Simulation summary

We ran r2SCAN-L on ScNi in Pm-3m and found that its near-Fermi-level density of states (DOS, window half-width ≈ 0.2 eV) is 0.689 states/eV per atom and its average Fermi velocity is 5.751 10⁵ m/s.

We ran PET-OMat-S (machine-learned potential) on KAlH2 in Cmcm and found that its mean atomic volume is 19.8 A^3/atom.

When HgMg4SSe4 in R3m is calculated with SOGGA, the formation energy from the elements is -0.97 eV per atom.

We ran DFT (PBEsol) on Ti4CN3 in Cmmm and found that its electron-phonon mass enhancement parameter λ is 0.490 and its mean free path l_e of conduction electrons at room temperature is 5.926 nm.